Computed values

We ran r2SCAN+D3(BJ)-ATM on Cs5CuO2Te (P4/mmm) and found that its mean electron effective mass is 0.57 m_e. We ran r²SCAN on Hf2PbC (P63/mmc) (-0.75% biaxial strain in the (0001) plane) and found that its lowest optical phonon at the zone centre (negative if imaginary) is 44.27 cm⁻¹.